Calculated properties

Mo₂STe₃, Se atom occupying a Te lattice site (site 2 of 3) in a sheet, 1 in 18 | DFT (r2SCAN) (remark: doubtful) | CBM depth below vacuum 4.25 eV
In₅TiSc₄ (#123) | hybrid DFT (HSE06) | D(E) averaged from about 0.2 eV below to about 0.2 eV above EF 0.425 states/eV per atom | spin polarisation near the Fermi level 38.52 % | largest single-site spin moment (m_max) 1.247 Bohr magnetons